Computed values

Task: estimate the r²SCAN result for AcMoN$_3$ (space group C2/c).
Answer: electrons per atom (filled shells, Ac 6d) 1.3, band centre from the valence band top (filled shells, Ac 6d) -2.26 eV, electrons per atom (filled shells, Ac 5f) 0.5, band centre from the valence band top (filled shells, Ac 5f) -1.71 eV, electrons per atom (filled shells, Mo 4d) 4.0 and band centre from the valence band top (filled shells, Mo 4d) -3.35 eV

Task: estimate the r2SCAN+rVV10 result for Na3LiU2Se6 (space group C2/m).
Answer: electrons per atom (filled shells, U 6d) 2.4, electrons per atom (filled shells, U 5f) 2.9, band centre from the Fermi level (filled shells, U 5f) -1.07 eV, electrons per atom (filled shells, Se 4p) 4.7 and band centre from the Fermi level (filled shells, Se 4p) -2.78 eV

Q: What does r²SCAN give for Zr$_3$O$_3$N$_2$ (space group Cm)?
A: The electrons per atom (filled shells, Zr 4d) is 1.9, the band centre from the valence band top (filled shells, Zr 4d) is -3.31 eV, the electrons per atom (filled shells, O 2p) is 4.9, the band centre from the valence band top (filled shells, O 2p) is -3.41 eV, the electrons per atom (filled shells, N 2p) is 4.2 and the band centre from the valence band top (filled shells, N 2p) is -1.72 eV.

Q: What does r2SCAN+U give for BaMn$_3$Ti$_{18}$O$_{38}$ (space group P$\bar{1}$)?
A: The electrons per atom (filled shells, O 2p) is 5.0 and the band centre from the valence band top (filled shells, O 2p) is -5.16 eV.

Q: What does r²SCAN give for Rb$_2$CoRh$_2$S$_4$ (space group Fmmm)?
A: The electrons per atom (filled shells, S 3p) is 4.6 and the band centre from the valence band top (filled shells, S 3p) is -3.84 eV.

Q: What does r2SCAN+rVV10 give for Tl$_3$VSe$_4$ (space group I$\bar{4}$3m)?
A: The electrons per atom (filled shells, Tl 6s) is 1.8, the band centre from the valence band top (filled shells, Tl 6s) is -3.96 eV, the electrons per atom (filled shells, Tl 6p) is 1.0, the electrons per atom (filled shells, V 3d) is 3.7, the band centre from the valence band top (filled shells, V 3d) is -1.56 eV and the electrons per atom (filled shells, Se 4p) is 4.4.

Task: estimate the r²SCAN result for K$_2$TeF$_6$ (space group P31c).
Answer: electrons per atom (filled shells, K 3p) 6.0, band centre from the valence band top (filled shells, K 3p) -10.69 eV, electrons per atom (filled shells, Te 5s) 1.6, band centre from the valence band top (filled shells, Te 5s) -7.98 eV, electrons per atom (filled shells, Te 5p) 1.5 and band centre from the valence band top (filled shells, Te 5p) -5.17 eV

Q: What does r2SCAN+rVV10 give for C6H12N2O2S (space group P-1)?
A: The electrons per atom (filled shells, C 2p) is 2.6, the band centre from the valence band top (filled shells, C 2p) is -5.31 eV, the electrons per atom (filled shells, H 1s) is 0.6, the band centre from the valence band top (filled shells, H 1s) is -5.71 eV, the electrons per atom (filled shells, O 2p) is 4.7 and the band centre from the valence band top (filled shells, O 2p) is -4.31 eV.

Task: estimate the r²SCAN result for Na$_3$SiS$_3$ (space group P2$_1$/c).
Answer: electrons per atom (filled shells, Si 3p) 2.4, electrons per atom (filled shells, S 3p) 5.0 and band centre from the valence band top (filled shells, S 3p) -2.01 eV

Task: estimate the r²SCAN result for Mn3Ni2 (space group P4/mmm).
Answer: electrons per atom (filled shells, Mn 3d) 5.6, band centre from the Fermi level (filled shells, Mn 3d) -3.23 eV, electrons per atom (filled shells, Ni 3d) 8.8 and band centre from the Fermi level (filled shells, Ni 3d) -2.89 eV

Task: estimate the r²SCAN result for Li$_2$Sr$_2$ZrS$_5$ (space group C2/m).
Answer: electrons per atom (filled shells, Zr 4d) 2.5, electrons per atom (filled shells, S 3p) 5.2 and band centre from the valence band top (filled shells, S 3p) -1.87 eV

Q: What does r²SCAN give for Ca2NiZn (space group Amm2)?
A: The electrons per atom (filled shells, Ni 3d) is 9.2, the band centre from the Fermi level (filled shells, Ni 3d) is -1.44 eV, the electrons per atom (filled shells, Zn 3d) is 10 and the band centre from the Fermi level (filled shells, Zn 3d) is -7.41 eV.

Task: estimate the r²SCAN result for Hf$_4$Ru$_3$Zn (space group Pmmm).
Answer: electrons per atom (filled shells, Hf 5d) 3.0, band centre from the Fermi level (filled shells, Hf 5d) -2.81 eV, electrons per atom (filled shells, Ru 4d) 7.4, band centre from the Fermi level (filled shells, Ru 4d) -2.86 eV, electrons per atom (filled shells, Zn 3d) 9.9 and band centre from the Fermi level (filled shells, Zn 3d) -7.66 eV

Q: What does r2SCAN+rVV10 give for Ba$_3$Bi$_2$ (space group P$\bar{3}$m1)?
A: The electrons per atom (filled shells, Ba 5p) is 6.0, the band centre from the valence band top (filled shells, Ba 5p) is -14.07 eV, the electrons per atom (filled shells, Bi 6s) is 1.8, the band centre from the valence band top (filled shells, Bi 6s) is -9.78 eV, the electrons per atom (filled shells, Bi 6p) is 4.9 and the band centre from the valence band top (filled shells, Bi 6p) is -1.30 eV.

Task: estimate the r2SCAN+U result for CrSnO4 (space group C2/m).
Answer: electrons per atom (filled shells, O 2p) 4.9 and band centre from the valence band top (filled shells, O 2p) -3.18 eV

Task: estimate the r2SCAN+rVV10 result for Rb2EuI4 (space group Pbam).
Answer: electrons per atom (filled shells, Rb 4p) 6.0, band centre from the valence band top (filled shells, Rb 4p) -12.31 eV, electrons per atom (filled shells, Eu 5d) 1.2, electrons per atom (filled shells, Eu 4f) 7.0, band centre from the valence band top (filled shells, Eu 4f) -0.05 eV and electrons per atom (filled shells, I 5p) 5.5

Task: estimate the r2SCAN+rVV10 result for C10H8N8 (space group P-1).
Answer: electrons per atom (filled shells, C 2p) 2.5, band centre from the valence band top (filled shells, C 2p) -5.36 eV, electrons per atom (filled shells, H 1s) 0.6, band centre from the valence band top (filled shells, H 1s) -6.16 eV, electrons per atom (filled shells, N 2p) 3.4 and band centre from the valence band top (filled shells, N 2p) -4.12 eV

Q: What does r²SCAN give for ThFe$_2$Al$_{10}$ (space group Cmcm)?
A: The electrons per atom (filled shells, Th 6d) is 3.2, the band centre from the Fermi level (filled shells, Th 6d) is -3.06 eV, the electrons per atom (filled shells, Th 5f) is 0.6, the band centre from the Fermi level (filled shells, Th 5f) is -1.52 eV, the electrons per atom (filled shells, Fe 3d) is 7.1 and the band centre from the Fermi level (filled shells, Fe 3d) is -1.73 eV.

Q: What does r²SCAN give for BaYb$_2$Si$_3$O$_{10}$ (space group P2$_1$/m)?
A: The electrons per atom (filled shells, Si 3p) is 0.9, the band centre from the valence band top (filled shells, Si 3p) is -4.41 eV, the electrons per atom (filled shells, O 2p) is 5.1 and the band centre from the valence band top (filled shells, O 2p) is -2.70 eV.

Task: estimate the r2SCAN+rVV10 result for C$_{12}$H$_6$N$_{18}$ORb$_2$ (space group C2/c).
Answer: electrons per atom (filled shells, N 2p) 3.6, band centre from the valence band top (filled shells, N 2p) -3.53 eV, electrons per atom (filled shells, H 1s) 0.4 and band centre from the valence band top (filled shells, H 1s) -7.79 eV

Task: estimate the r²SCAN result for ZrRu$_2$P$_2$ (space group I4/mmm).
Answer: electrons per atom (filled shells, Zr 4d) 3.0, band centre from the Fermi level (filled shells, Zr 4d) -3.03 eV, electrons per atom (filled shells, Ru 4d) 7.5, band centre from the Fermi level (filled shells, Ru 4d) -3.47 eV, electrons per atom (filled shells, P 3p) 3.4 and band centre from the Fermi level (filled shells, P 3p) -6.03 eV

Q: What does r²SCAN give for FeGeSi30 (space group P1)?
A: The electrons per atom (filled shells, Fe 3d) is 7.0, the band centre from the valence band top (filled shells, Fe 3d) is -1.08 eV, the electrons per atom (filled shells, Ge 4s) is 1.3, the band centre from the valence band top (filled shells, Ge 4s) is -9.01 eV, the electrons per atom (filled shells, Ge 4p) is 2.8 and the band centre from the valence band top (filled shells, Ge 4p) is -3.31 eV.

Task: estimate the r²SCAN result for Na11Zn2O8 (space group Pmm2).
Answer: electrons per atom (filled shells, Zn 3d) 9.9, band centre from the Fermi level (filled shells, Zn 3d) -4.67 eV, electrons per atom (filled shells, O 2p) 5.3 and band centre from the Fermi level (filled shells, O 2p) -1.22 eV

Task: estimate the r²SCAN result for Ba$_3$Zn$_2$In$_2$Sn$_4$ (space group P$\bar{3}$m1).
Answer: electrons per atom (filled shells, Ba 5p) 6.0, band centre from the Fermi level (filled shells, Ba 5p) -14.09 eV, electrons per atom (filled shells, Zn 3d) 10, band centre from the Fermi level (filled shells, Zn 3d) -7.55 eV, electrons per atom (filled shells, In 5s) 1.1 and band centre from the Fermi level (filled shells, In 5s) -6.01 eV